Calculated properties

DFT (PBEsol) run on beta-gallium(III) oxide, Ni incorporated on the Ga sublattice, octahedral Ga site, charge +1 finished: on-site force constant of Ni (softest direction) = 26.7 eV/Å², on-site force constant of Ni (intermediate direction) = 31.2 eV/Å², on-site force constant of Ni (stiffest direction) = 31.3 eV/Å²